Computed values

compound; case; functional; remark; activation energy relative to the separately adsorbed reactants [eV]
CHC(O)O* + O* → CC(O)O* + OH* step on the (100) surface of Ir; -; optB88-vdW//rev-vdW-DF2; the same calculation in rev-vdW-DF2 missed its lab check; 0.79
reaction RuCl4* + Si* → RuCl3* + SiCl* on Ru/Si-terminated CsCl-type RuSi(110) precovered with 14.4 Si per nm²; 0.97 nm² cell; r2SCAN+rVV10//rev-vdW-DF2; "the same calculation in rev-vdW-DF2 missed its lab check on clean surfaces' barriers; the surface itself rearranges; an adsorbed state may be short-lived; only an estimate, as no saddle converged"; 2.72
the reaction RhCl(CO)2* + H* → Rh(CO)2* + HCl* on Rh(100); -; rev-vdW-DF2; "this method missed its lab check; close to its periodic image, so may depend on the cell's size; the path's real top is probably higher; only an estimate, as no saddle converged; a reactant or product has no intact minimum"; 1.52
SiH4* + Cl* → SiH3* + HCl* at the Si-terminated (10-12) facet of TaSi2 with 9.2 Cl per nm² already preadsorbed; 1.53 nm² cell; RPBE//rev-vdW-DF2; "the surface itself rearranges; an adsorbed state may be short-lived; the layer rearranges into a higher form than its reference, and a lower one may exist; the layer has a lower arrangement that the search missed; the barrier may be too high, as the path starts above the reactants' lowest state; may include a further rebuilding of the surface; the layer is metastable; only an estimate, as no saddle converged"; 4.11